Calculations on FeAs$_{2}$O$_{4}$ (P4$_{2}$/mbc, no. 135) with HSE06 yield a maximum magnitude of the atomic-sphere moment μ(Fe) of 3.44 μ_B.

Calculations on Ag$_{2}$Mn$_{3}$P$_{4}$O$_{14}$ (P$\bar{1}$, no. 2) with HSE06 yield a maximum magnitude of the atomic-sphere moment μ(Mn) of 4.29 μ_B.

With HSE06, we obtain for Co$_{3}$CuRb$_{2}$F$_{12}$ (P$\bar{1}$, no. 2) a maximum magnitude of the atomic-sphere moment μ(Co) of 3.19 μ_B, a maximum magnitude of the atomic-sphere moment μ(Cu) of 0.82 μ_B and a maximum magnitude of the atomic-sphere moment μ(F) of 0.14 μ_B.

With HSE06, we obtain for La$_{7}$BBr$_{12}$ (R$\bar{3}$, no. 148) a maximum magnitude of the atomic-sphere moment μ(B) of 0.17 μ_B and a maximum magnitude of the atomic-sphere moment μ(La) of 0.13 μ_B.